Simulation summary

1. interstitial F in loosely packed, low-density amorphous InGaZnO4 (4.75 g/cm³), fluorine incorporated as fluoride, bridging two zinc atoms at 1.94 and 2.05 Å, defect charge -1: DFT-r2SCAN (remark: a learned potential made the glass) highest defect-mode frequency in the harmonic, fixed-host approximation 374 cm^-1, Bader charge of that F -0.78 e
2. isolated neutral Nb–Mo diatomic system, lowest-energy state found, zero impact parameter, as a function of c.m. collision energy: scalar-relativistic MP2 (remark: not checked against measurements) minimum approach distance at an energy of 100 eV 1.107 Å, minimum approach distance at an energy of 300 eV 0.902 Å, minimum approach distance at an energy of 1000 eV 0.666 Å, minimum approach distance at an energy of 3000 eV 0.4728 Å
3. In-Ga-Zn oxide (amorphous, 5:1:6 metal atomic ratio), O atom (bonded to 1 In, 1 Ga and 2 Zn; 3.28 Å from the defect) at interstitial H (charge -1; as H on metal; nearest metals Zn at 1.6 Å, Zn at 1.7 Å, In at 2.7 Å, In at 3.4 Å and Ga at 3.6 Å): LAK on r²SCAN geometries (remark: such values missed their lab check; a learned potential made the glass; usually not the lowest form at this charge; includes a lasting rearrangement of the glass) ¹⁷O quadrupolar coupling constant C_Q 3.53 MHz
4. amorphous In-Ga-Zn oxide (In:Ga:Zn = 1:3:2), Zn atom (bonded to 4 O; to 3 O without the defect; 3.20 Å from the defect) at an O vacancy (charge +2; the missing O was bonded to 3 Ga; nearest metals Ga at 2.3 Å, Ga at 2.6 Å, Ga at 2.8 Å, Ga at 2.8 Å and Zn at 2.9 Å): DFT-r2SCAN (remark: not checked against measurements; a learned potential made the glass; without the cell's charged background, about 0.2 eV higher per unit of positive charge; with the core hole its sign may differ) initial-state ΔBE(Zn 1s) vs. the Zn mean in the defect-free film 0.57 eV, initial-state Zn 1s core-level shift (CLS) from the same atom's binding energy in the pristine structure -0.02 eV
5. bare W(110) surface, reaction TiCl4 → TiCl2* + Cl* + Cl* (in which further bonds part too), supercell area of 1.13 nm²: rev-vdW-DF2//r²SCAN+rVV10 (remark: not checked against measurements; other bonds change too) reaction energy from the separated reactants to the adsorbed products, with the surface annealed -3.73 eV
6. amorphous Si3N4 with 4.3 NH2 and 4.3 NH per 100 Å² of surface, MoO2Cl2 adsorbed on a full inhibitor layer of acetic acid (bound by AcOH + NH2* → C2H3O2* + NH3; 4.3 per nm²), less one molecule per cell,, cell footprint 1.16 nm², gas pressure set to 10 Pa: transition-state theory on optB88-vdW//r²SCAN+rVV10 (remark: not checked against measurements; one patch of a glass that a learned potential made; the slab has a lower form; with estimated vibrations) log10 θ_eq of the intact molecule at 400 °C, neglecting reactions -3.9
7. CCHCH2CO* + O* -> CCHCHCO* + OH* on Ru (0001): r²SCAN+rVV10//rev-vdW-DF2 (remark: not checked against measurements) ΔE_r (each adsorbed species calculated separately) 0.26 eV
8. gas-phase dissociative electron attachment e⁻ + SnEtCl3 → SnEtCl2 + Cl⁻: B2GP-PLYP-D3(BJ)//ωB97X-D3(BJ) (remark: not checked against measurements) thermochemical threshold at 0 K 0.18 eV
9. In-Ga-Zn oxide (amorphous, 2:3:1 metal atomic ratio), Ga atom (bonded to 4 O; to 5 O without the defect; 2.52 Å from the defect) at an O vacancy holding two H (charge 0; as two H on metals; the missing O was bonded to 1 In and 2 Ga; nearest metals Ga at 1.8 Å, In at 2.1 Å, Ga at 2.5 Å, Zn at 3.3 Å and Ga at 3.4 Å): HSE06 on r²SCAN geometries (remark: such values missed their lab check; a learned potential made the glass) C_Q (e²qQ/h) of ⁷¹Ga 13.7 MHz
10. 3-hexyne adsorbed on amorphous HfO2 with 6.7 OH per nm², coverage 0.84 × 10¹⁴ cm⁻², molecular state: r²SCAN+rVV10 (remark: one small patch, and a learned potential made the glass) substrate deformation energy E_def,sub 0.14 eV, E_def(adsorbate) 0.04 eV, adsorbate-slab interaction energy, excluding deformation energies -1.16 eV, ΔE_c,nl on adsorption (nonlocal dispersion term) -0.58 eV
11. process IrH2F(g) + e⁻ → IrH2(g) + F⁺(g) + 2e⁻: r²SCAN-D4//ωB97X-D3(BJ) (remark: not checked against measurements) thermochemical threshold at 0 K 21.70 eV
12. amorphous Ga2O3, Ga atom (neighbours O at 1.86, 1.88 and 1.90 Å; H at 1.56 Å; nearest metal Ga at 2.90 Å; 1.56 Å from the defect) at an O vacancy holding two H (charge 0; as two H on metals; the missing O was bonded to 3 Ga; nearest metals Ga at 1.7 Å, Ga at 1.9 Å, Ga at 2.1 Å, Ga at 2.9 Å and Ga at 3.2 Å): HSE06 ΔSCF on r²SCAN geometries (remark: not checked against measurements; a learned potential made the glass) core-electron binding energy shift ΔCEBE of Ga 2p from the Ga mean in the defect-free film 0.45 eV
13. In-Ga-Zn oxide (amorphous, 2:1:1 metal atomic ratio), In atom (bonded to 6 O; 3.85 Å from the defect) at interstitial H (charge -1; as H on metal; nearest metals Zn at 1.6 Å, In at 2.0 Å, In at 2.4 Å, Zn at 2.8 Å and Ga at 3.7 Å): LAK on r²SCAN geometries (remark: such values missed their lab check, which had only other elements; a learned potential made the glass; usually not the lowest form at this charge; includes a lasting rearrangement of the glass) ¹¹⁵In quadrupolar coupling constant C_Q -158 MHz
14. gaseous Sn(NH2)3, name: triamidotin: PBE0-D3(BJ)//ωB97X-D3(BJ) (remark: not checked against measurements; a structure keeps a stray imaginary mode) adiabatic ionisation energy 6.61 eV
15. Al3Zr (zirconium trialuminide) (I4/mmm, tetragonal), Ru(Al) center, 4e sublattice of Al, Strukturbericht D0_23: RPBE + defect scattering theory (remark: not checked against measurements) Δρ_0,avg/c in the dilute limit 70.6 μΩ cm per at.%
16. α-Al2O3 (0001) (hydroxylated, bridging OH: 15.3 nm⁻²), surface O atom (bonded to H and 2 Al, and to Hf of the adsorbate; donating 2 H bonds to O; level with the adsorbate-free surface's top heavy atom; one of 3 alike) beside intact adsorbed HfBr4, adsorbate coverage of 0.73 per nm²: PBEsol ΔSCF on r²SCAN+rVV10 geometries (remark: its lab check passed, but had no case like this) O 1s core ionization energy (relative to the vacuum level of the surface with no adsorbate, calibrated using one experimental peak) 536.12 eV, oxygen 1s core-electron binding energy shift (ΔCEBE) from the same level in the substrate 1.77 eV
17. Ge (germanium) (Fd-3m, cubic), boron at a substitutional germanium site at the extrinsic stacking fault on the (111) plane, charge state -1, relative to its bulk site: HSE06 on r²SCAN geometries (VASP) (remark: not checked against measurements) site energy at 1.2 Å from the fault center (cubic stacking) 0.021 eV, site energy at 2.0 Å from the fault center (hexagonal stacking) 0.064 eV, site energy at 5.3 Å from the fault center (cubic stacking) 0.017 eV
18. pristine Pt(111), ordered monolayer of the thiol C6H6S (R-SH → RS* + ½ H2, R = phenyl), areal density 3.75 nm⁻², 1-molecule supercell: r²SCAN+rVV10 on rev-vdW-DF2 geometries (remark: this kind of calculation missed its lab check; such changes were mostly too negative) work function shift relative to the uncoated surface -1.95 eV
19. 4H-carborundum, Nb(Si) center, Si(k) site, total magnetization 1 μ_B (q = 0) and 2 μ_B (q = -1): DD-r²SCAN (remark: such values missed their lab check) energy released on relaxing charge state 0 from the equilibrium geometry of charge state -1 to its own 0.37 eV, Huang-Rhys parameter for charge state 0, from the relaxed geometry of charge state -1 8.1, energy of the effective phonon mode at charge 0, 1D configuration coordinate for the 0/-1 transition 38 meV, energy released on relaxing charge state -1 from the equilibrium geometry of charge state 0 to its own 0.34 eV, Huang-Rhys parameter for charge state -1, from the relaxed geometry of charge state 0 7.7, energy of the effective phonon mode at charge -1, 1D configuration coordinate for the 0/-1 transition 36 meV
20. isolated Mn adatom at the B-type step (triangular microfacet) on Cu(111): DFT-PBEsol (remark: the same calculation in r2SCAN+rVV10 missed its lab check on metal adatoms) adatom binding energy at the foot of the step, relative to the free atom (negative if bound) -3.641 eV
21. adsorbed C2H4 on Ir(111) with preadsorbed CO at 3.9 per nm², A = 1.03 nm²: rev-vdW-DF2 (remark: this method missed its lab check on clean surfaces) E_ads (negative if bound) -1.19 eV, change in E_ads with respect to the pristine surface (positive = less strongly bound) 0.20 eV
22. gas-phase reaction GeH3Cl → GeH2Cl + H: ωB97M(2)//PBE0-D3(BJ) bond-breaking enthalpy at 298 K 350.3 kJ/mol
23. polar orthorhombic ZrO2 (space group 29) with cation-site Mg at 3.12% and compensating O vacancies on 1.56% of the O sublattice, ε_xx = ε_yy = 0% referred to the polar phase's (001) plane, this phase's own lowest-energy orientation, one SQS realization, Zr31MgO63: DFT-r2SCAN (remark: not checked against measurements) smallest pseudocubic lattice constant 5.070 Å, pseudocubic lattice parameter b_pc, with a_pc ≤ b_pc ≤ c_pc 5.107 Å, longest cell edge in the pseudocubic setting 5.277 Å
24. In-Ga-Zn oxide (amorphous, 1:2:1 metal atomic ratio), O vacancy (charge +1; the missing O was bonded to 2 Ga and 1 Zn; nearest metals Zn at 1.8 Å, Ga at 1.9 Å, Ga at 2.3 Å, Ga at 2.9 Å and Ga at 3.6 Å): LAK on r²SCAN geometries (remark: not checked against measurements; a learned potential made the glass; this form is never the stable one in HSE06) second-moment width √M_2 of the full In, Ga and H ESR hyperfine envelope 79.9 mT, standard deviation σ of the entire In, Ga and H hyperfine pattern in ESR after removing the nucleus with the largest contribution 14.3 mT, spin delocalization (participation ratio, fraction of the ~170-atom cell) 0.039
25. fluorite CoSi2 Σ17 (1 -5 5)/(-7 -1 1) asymmetric 61.9° grain boundary doped with interstitial carbon, site at rank 97 of 107 in descending stability according to a machine-learned interatomic potential, solute atoms per area 0.99 nm⁻²: r²SCAN + Landauer transport (remark: this method missed its lab check on pure metals' clean boundaries; may not be converged) Δγ_GB (specific resistance change from the clean GB) 0.16 fΩ m², specific resistance 3.13 fΩ m², mean reflection coefficient for electrons arriving from the (1 -5 5) grain 71.5 %, mean reflection coefficient for electrons arriving from the (-7 -1 1) grain 71.2 %, Landauer conductance per unit area 0.2280 ×10¹⁵ S/m²
26. CuAl2 (copper dialuminide) (I4/mcm, tetragonal), B bound to the Al vacancy, B coordinated by 4 Al and 4 Cu, vacancy formation energy included, B referenced to α-rhombohedral boron and removed Al to elemental Al: PBEsol on rescaled r²SCAN geometries (remark: not checked against measurements) solution energy E_sol excluding zero-point energy 2.07 eV
27. single F-for-O substitution in an amorphous oxide with cation composition In:Ga:Zn = 2:1:2, O site, original bond lengths 1.98 Å (Zn), 2.08 Å (In), 2.09 Å (In): HISS (remark: a learned potential made the glass; not checked against measurements; one site in one model) transition level ε(+/−) measured down from the CBM -0.70 eV
28. chlorine substituting for oxygen in amorphous gallium zinc oxide with Ga:Zn = 1:5, mean across sites: DD-PBE0 (remark: a learned potential made the glass; not checked against measurements; some of its traps are shallow in r2SCAN, and may ionise in a larger cell) transition level ε(+/−) measured down from the CBM 0.24 eV
29. NH2 adsorbed on Mo(321) precovered with 7.2 F per nm², 1.11 nm² cell: rev-vdW-DF2 net charge of the adsorbed species by Bader analysis -0.48 e, adsorption-induced work function change -0.25 eV, wavenumber of the stiffest harmonic adsorbate mode 3384 cm^-1
30. regular Si atom (as a self-trapping site) near the interface of monoclinic HfO2(001) on amorphous SiO2, interface 1, depth 0.6 Å into a-SiO2, 4 oxygen neighbors: DFT-HSE06 (remark: one site in one model; includes a wider rearrangement of the stack; this method missed its lab check; includes rebonding) mass-weighted distortion ΔQ (0/-2) 16.6 amu^½ Å
31. gas-phase reaction Hf(NMe2)3(OtBu) → Hf(NMe2)2(OtBu) + NMe2: a collision-limit estimate on ωB97M(2)//PBE0-D3(BJ) (remark: not checked against measurements) log10 of an upper bound on the high-pressure rate constant in s⁻¹ at 200 °C -23.6, log10 of an upper bound on the high-pressure rate constant in s⁻¹ at 300 °C -16.0, log10 of an upper bound on the high-pressure rate constant in s⁻¹ at 400 °C -10.7
32. gaseous Hf(NMe2)3(NEtMe): PBE0-D3(BJ) dipole moment of the molecule, μ 0.37 D, highest occupied molecular orbital eigenvalue, ε_HOMO -5.75 eV, computed ε_LUMO − ε_HOMO 5.47 eV, zero-point vibrational energy (ZPVE) 927.6 kJ/mol, S°(298 K) 653 J/(mol K), strongest IR band position (harmonic) 2962 cm^-1